First-principles data

Within r2SCAN+rVV10, SrNiSi (P4/nmm, no. 129) is found to have a V/N of 23.1 Å^3/atom. MnVO4 (P2_1/c, no. 14) was studied in r2SCAN meta-GGA, where its V/N equals 9.5 Å^3/atom.